tetragonal BaSrTiRuO₆ (P4mm, tetragonal) by DFT-PBE (remark: doubtful) -> net magnetization 0.0 μB per atom
monoclinic HfTiSiGe (Pm, monoclinic) by DFT-PBEsol -> electronic density of states near the Fermi level (within about 0.2 eV) 0.257 states/eV per atom